Simulation summary

We ran HSE06-D3(BJ)//r2SCAN+rVV10 with a ωB97M-V cluster correction on the reaction SiCl2(g) + Cl* → SiCl3* (insertion in a surface bond) at a surface Si atom that is rebonded to a step on Cl-covered Si(001)-2×1 with rebonded SB steps (4.73 nm² cell) (remark: not checked against measurements) and found that its Ea (relative to the adsorbed state) is 0.67 eV, its apparent activation energy (TS relative to the separated reactants) is 0.10 eV, its Ea,rev is 1.98 eV and its overall energy barrier (largest rise from any state to a later one) is 0.67 eV.
When the reaction Ru(C6H6)(chd·H)* + H2 → RuH(C6H6)* + chd·H2 on amorphous SiO2 with 4.1 OH per nm², carrying the product of O-H* + Ru(C6H6)(chd) → O-Ru(C6H6)(chd·H)* (simulation cell cross-section 1.45 nm²) is calculated with r2SCAN+rVV10 (remark: not checked against measurements; a lower path may exist; one patch of a glass that a learned potential made; the precursor's own reaction is doubtful; the reference surface relaxed to a lower form; the slab has a lower form), the activation energy Ea referenced to the adsorbed state is 1.20 eV and the apparent barrier (transition state vs. separated reactants) is 1.11 eV.